compound	symmetry	theory	result
La12Si6Bi	#204	DFT-r2SCAN	local magnetic moment on La 0.09 μ_B; local magnetic moment on Bi -0.07 μ_B
Na2CrPN4	#82	DFT-r2SCAN	local magnetic moment on Cr 0.89 μ_B; local magnetic moment on N -0.03 μ_B
Zr3Fe7Co2	R-3m	DFT-r2SCAN	local magnetic moment on Co 1.76 μ_B
Al2AmCmO6	#44	DFT-r2SCAN	local magnetic moment on Am -5.47 μ_B; site-projected magnetic moment of curium 6.42 μ_B